[AM05] orthorhombic NbVRh2Pt2Zn2 (C222) (remark: doubtful: it includes the strain energy of another functional's geometry): excess enthalpy over a mechanical mixture of I-4m2 NbRhPtZn and I-4m2 VRhPtZn = 6.434 meV per atom